Calculated properties

According to DFT-r2SCAN, CaLiMgN3Si (No. 12) has an electron effective mass of 1.00 m₀. At the r2SCAN+rVV10 level, C8H9N5O2S (P-1) shows an electron effective mass of 6.90 m₀. According to r2SCAN+rVV10, Cs4Rb3AgCl8 (C2/m) has an electron effective mass of 0.47 m₀. At the r2SCAN+rVV10 level, As2MnSr2 (No. 36) shows an electron effective mass of 0.56 m₀. At the r2SCAN+rVV10 level, ordered BiTe0.5S2.5 (No. 63) shows an electron effective mass of 0.15 m₀. At the r2SCAN+rVV10 level, Rb2CeScS4 (P2/m) shows an electron effective mass of 0.79 m₀. At the r2SCAN+rVV10 level, NaInSn2Br6 (P1) shows an electron effective mass of 0.91 m₀. According to r2SCAN+U, Ba2IrMnO6 (No. 225) has an electron effective mass of 2.90 m₀.